DFT results

Ca₂MgMoO₆ (Fm3̄m) / DFT (PBEsol) / bulk modulus B: 149 GPa
B₁₂BaY (Fm3̄m), neutral Yᵢ center, 56-atom cell / r2SCAN+D3(BJ) / electronic DOS in a window of about ±0.4 eV centered on the Fermi energy: 0.118 states/eV per atom
CdPb₂SnTe₄ (110) (P4mm), 6.3 Å film / hybrid DFT (HSE06) / calculated E_g: 0.7 eV
PtTe (R3̄m), P_{Te} center, 1 in 26 / HSE06+D3(BJ) / ΔE_sub: 0.6 eV
TiTe3 (P21/m) / SevenNet-l3i5 (machine-learned potential) (remark: doubtful: it includes the strain energy of another functional's geometry) / ΔH_f: -0.5 eV atom⁻¹
Cr₄GaNiS₈ (F4̄3m), neutral S_{Cr} center, 28-atom cell / DFT (PBEsol) / mean outward NN displacement Δr around the defect: 0.045 Å / greatest distance moved by any host atom: 0.067 Å
GeILa (P3̄m1) / HSE06+D3(BJ) / electronic DOS in a window of about ±0.4 eV centered on the Fermi energy: 0.243 states/eV per atom
Mg₂O₅W (Cmcm), S_{O} center (3-fold site), 1 in 30 / hybrid DFT (HSE06) / unit cell dimension a: 3.768 Å / unit-cell edge length b: 10.27 Å / lattice constant c: 10.12 Å / average bond length at the dopant site (3 nearest neighbors): 2.365 Å / change in average atomic volume: 2.154 %
Pb₂Se₂SnTe (P3m1), Cu_{Sn} center, 1 in 4 / hybrid DFT (HSE06) (remark: doubtful: it includes the strain energy of another functional's geometry) / ΔE_sub: 1.0 eV
rhombohedral CdO₃Sn, Ir_{Cd} center, 1 in 8 / MS-PBEl (remark: doubtful: it includes the strain energy of another functional's geometry) / ΔE_sub: 4.1 eV
AgPt₄ (R3̄m) / EAM (force field) / volume: 15 A^3/atom
Zn7Se5Te2 (R3m), neutral Zn vacancy (site 7 of 7), 42-atom cell, from the pure elements / DFT (PBEsol) / energy of formation: 3.0 eV